DFT results

A periodically ordered alloy containing 1 La_Cu per 16 Cu lattice sites in Cu (Fm3̄m) (neutral Cu15La cell of symmetry Im-3m, in tension along [110], other stresses relaxed) was studied in r2SCAN meta-GGA (remark: so low a stress is rough, and there may be a later peak), where its true axial stress σ_t under 1% tensile strain equals 0.58 GPa, its true axial stress σ_t under 2.5% tensile strain equals 1.16 GPa, its true axial stress σ_t under 3.8% tensile strain equals 1.44 GPa, its true axial stress σ_t under 4.4% tensile strain equals 1.49 GPa, its true axial stress σ_t under 5% tensile strain equals 1.48 GPa and its true axial stress σ_t under 5.6% tensile strain equals 1.47 GPa.